First-principles data

[GGA-PBE] PdNi2 intermetallic [I4/mmm], ferromagnetic (100) sheets with alternating magnetization: largest spin moment on one atom = 0.000 μB, energy relative to the ferromagnetic start = 68.59 meV per Ni atom